Calculated properties

With r2SCAN, we obtain for titanium in an interstitial position (Ti$_{i}$) in baddeleyite-type HfO$_{2}$ (N↑ − N↓ equivalent to 1 μB at q = +1 and 0 μB at q = 0) (remark: the spin is unsure; such energies were too low in their lab check) a vertical photoionization energy (electron release from charge 0) of 1.26 eV.